Calculated properties

DFT-LDA predicts that Fe4CoAl2 (space group R-3m) (at 6 GPa) has a net spin moment of 1.0 μB per atom.

GGA-PBEsol gives CoAgAl (space group P3m1) a net spin moment of 0.5 μB per atom.

r²SCAN predicts that CsKMoOF5 (space group Imm2) has a net spin moment of 0.1 μB per atom.

r²SCAN predicts that Fe6GaTl (space group P4/mmm) (under biaxial strain of +1.5% in the (001) plane, other dimensions fixed) has a net spin moment of 2.0 μB per atom.